Computed values

At the PBEsol on r2SCAN geometries level, the single Shockley stacking fault (1SSF) (4,2) on the (0001) plane of SiC (silicon carbide) (P63mc, no. 186) (6H polytype, Zhdanov numbers counted towards the Si face, under 3% compressive strain along the plane's normal, counting the work against that constant stress) shows a change in electron potential energy across the fault in the direction of the cation face of 0.001 eV.
At the LDA on r2SCAN geometries level, the I1 stacking fault on (0001) in ZnO (P63mc) (under 2% tensile biaxial strain in the plane) shows a change in electron potential energy across the fault in the direction of the cation face of -0.121 eV.